Computed values

| crystal | system | theory | remark | result |
|---|---|---|---|---|
| OH-terminated α-cristobalite SiO₂(101) with 4.9 single Si-OH groups per nm² | band of the Si-O stretch of OH bonded to Hf and Si (mixed with the motion of the slab's own bonds; bend of OH bonded to Si; 2 modes per cell) at the reacting site after the step O-HfCl3* + N2H4 → O-HfCl2(NHNH2)* + HCl (earlier: HfCl4 binds at O-H and loses Cl as HCl), 1.6 nm² cell | r2SCAN+rVV10 | the product may have lower forms | average length of the stretching bonds 1.670 angstrom; bond-parallel Cartesian force constant k_∥ between the two bonded atoms 19.5 eV/Å² |
| clean (110) surface of molybdenum | band of the C-C stretch of CH3 bonded to C (2 modes per cell) at the reacting site after the step ZnEt2 → ZnEt* + Et*, 1.1 nm² cell | r2SCAN+rVV10 | the product may have lower forms | average length of the stretching bonds 1.523 angstrom; bond-parallel Cartesian force constant k_∥ between the two bonded atoms 17.5 eV/Å² |
| adsorbate-free anatase TiO₂(101) | band of the Mo-O stretch of O bonded to Mo and Ti (one mode per cell) at the reacting site after the step MoO2Cl2 → MoO2Cl* + Cl*, 1.2 nm² cell | r2SCAN+rVV10 | the product may have lower forms | average length of the stretching bonds 1.748 angstrom; bond-parallel Cartesian force constant k_∥ between the two bonded atoms 35.7 eV/Å² |
| amorphous InGaZnO₄ with 6.9 OH/nm² | band of the O-H stretch of hydrogen-bonded OH bonded to Ga (one mode per cell) at the reacting site before the step O-ZrCl3* + H2O → O-ZrCl2(OH)* + HCl (earlier: ZrCl4 binds at O-H and loses Cl as HCl), 1.2 nm² cell | rev-vdW-DF2 | one small patch, and a learned potential made the glass; other bonds also changed, which the equation doesn't show | average length of the stretching bonds 0.982 angstrom |